Sr3MoO6 (space group R-3) | DFT-r2SCAN | max. principal κ_L (300 K, BTE, r2SCAN) 5.64 W/(m·K)
Ba4P2O (space group P21/c) | DFT-r2SCAN | mass density 4.66 g cm⁻³ | energy relative to competing phases -16 meV per atom | E_coh per atom 4.23 eV/atom
SnCu₂Tl₂S₄ (space group Ibam, no. 72) | perturbation theory (r2SCAN) | high-frequency dielectric constant ε_∞ used in the AMSET calculation 9.5
ZrCaN₂ (space group R3̄m, no. 166) | DFT-r2SCAN | ΔE_f -1.77 eV/atom